Simulation summary

r2SCAN run on tetragonal AlMgO₄V (space group P4₁22, no. 91) finished: heat of formation = -3.00 eV/atom
r2SCAN run on orthorhombic CoGe₂Rh (space group Pmn2₁, no. 31) finished: heat of formation = -0.29 eV/atom
r2SCAN run on triclinic AuCuGdGe₂₄P₅Si₃₂ (space group P1, no. 1) finished: heat of formation = 0.01 eV/atom
r²SCAN+U run on monoclinic Mo₅O₈Rb (space group C2/m, no. 12) finished: heat of formation = -1.87 eV/atom
r2SCAN run on monoclinic As₃Ga₃HgSe₂Zn (space group Cm, no. 8) finished: heat of formation = -0.48 eV/atom
r2SCAN run on tetragonal lutetium niobate (space group I4₁/amd, no. 141) finished: heat of formation = -3.29 eV/atom
r²SCAN+rVV10 run on tetragonal AsB₂P (space group P-4m2, no. 115) finished: heat of formation = -0.29 eV/atom
r2SCAN run on rhombohedral AuBa₂N (space group R-3m, no. 166) finished: heat of formation = -0.69 eV/atom
r2SCAN run on tetragonal MgSiSm (space group I4/mmm, no. 139) finished: heat of formation = -0.61 eV/atom
r2SCAN run on monoclinic CGa₂Zr₆ (space group P2₁/c, no. 14) finished: heat of formation = -0.51 eV/atom
r2SCAN run on Na2BiSbO6 (space group Pnn2) finished: heat of formation = -1.51 eV/atom
r²SCAN+U run on monoclinic gallium molybdate (space group P2₁/c, no. 14) finished: heat of formation = -1.98 eV/atom
r2SCAN run on Tc3Ni (space group P63/mmc) finished: heat of formation = -0.12 eV/atom
r²SCANh run on tetragonal Be₃Cd₁₆S₂₀Sn (space group I-4, no. 82) finished: heat of formation = -0.83 eV/atom
r2SCAN run on Li3Ti3Ta5Ir8Si8 (space group Amm2) finished: heat of formation = -0.86 eV/atom
r²SCAN+rVV10 run on rhombohedral zinc tin phosphide (space group R-3m, no. 166) finished: heat of formation = -0.18 eV/atom; vs measured: ZnSnP2 (I-42d): formation enthalpy = -86.6 kJ/mol